DFT results

compound & space group & method & result \\
\hline
HfVO4 & C2/m & r2SCAN+U & lowest optic-mode frequency ω$_{opt}$,min 85 1/cm \\
tetragonal Ti$_2$Al$_3$ & P4/m, tetragonal & r²SCAN & density 3.69 g/cm^3; signed distance to the hull of all other phases (positive above) 1 meV/atom; energy of cohesion 4.49 eV atom⁻¹; electronic density of states at the Fermi level N(E$_F$) 0.59 per eV per atom \\
Cu2CdSnTeS3 & Cm & HSE & calculated E$_{gap}$ 0.95 eV \\
monoclinic Sn$_2$P$_2$Se$_6$ & P2$_1$/c, monoclinic & AMSET without the carriers' screening of phonons (r2SCAN's bands fitted to HSE06's, with spin-orbit coupling) & AMSET hole drift mobility at T = 600 K 4 cm²/(V s); AMSET power factor S²σ at optimal hole doping at 600 K 3.7 μW/(cm K²); AMSET thermopower at 600 K for 10¹⁹ cm⁻³ hole doping 439 μV K⁻¹; peak p-type ZT at 600 K with an assumed lattice thermal conductivity 0.20; second-best-axis μ$_p$ at 600 K computed with AMSET 4 cm²/(V s); intrinsic hole–polar-phonon scattering rate at 600 K 423.4 per ps \\